Calculated properties

| Formula | Space group | System | Theory | Remark | Result |
|---|---|---|---|---|---|
| Hf6In5Sb | Cmmm | (010) surface, 13.2 Å film | PBEsol | - | specific surface energy 1.41 J m-2 |
| MgVI4 | - | neutral I-on-V antisite in a sheet, 36-atom cell | HSEsol | - | theoretical maximum bandgap in the neighbourhood of the Fermi energy 1.978 eV; theoretical occupied-unoccupied gap 0.797 eV; net spin magnetic moment per cell 16 μB; maximum site-projected spin moment 2.685 μB |
| Ti3MoNi2 | No. 123 | (110)-oriented surface, 6.6 Å thin film | r2SCAN | - | vacuum work function 4.38 eV |
| Cd8Se5Te3 | Pm | neutral Te-on-Se antisite (site 2 of 5), 32-atom cell, from the pure elements | HSE06 | doubtful: it includes the strain energy of another functional's geometry | formation enthalpy 0.37 eV |
| Sr2ZnPAs | P21/m | (100) surface, 14.1 Å film | PBEsol | - | electron affinity (EA) 2.63 eV |
| LiMgH3 | R-3 | (11-20) surface, 7.4 Å film | WC | doubtful: it includes the strain energy of another functional's geometry | specific surface energy 0.64 J m-2 |
| Ba4IrCuZn2 | No. 187 | - | PBEsol | - | V/N 35.0 A^3/atom |
| In3Se2S2 | C2/m | (001) surface, 19.9 Å film | MS-B86bl | doubtful: it includes the strain energy of another functional's geometry | specific surface energy 0.12 J m-2 |
| Na2PtS2 | No. 71 | (010)-oriented surface, 6.6 Å thin film | HSE06 | doubtful: it includes the strain energy of another functional's geometry | specific surface energy 0.31 J m-2 |
| Pb4SnSTe4 | No. 8 | (010)-oriented surface, 6.9 Å thin film | r2SCAN | - | electron affinity (EA) 3.99 eV |
| Pd3Ge4 | R-3m | - | MACE-MPA-0 (machine-learned potential) | - | elastic stiffness constant C44 34.25 GPa; νH 0.420; longitudinal sound velocity vl (polycrystalline) 3.903 km/s; shear sound speed (polycrystalline) 1.446 km/s; Debye temperature from elastic wave velocities 187.1 K |
| Ca6Ag5PdAl9 | No. 1 | widely separated impurity pair | HSE06 | doubtful: it includes the strain energy of another functional's geometry | pair binding energy (negative = bound) -0.074 eV |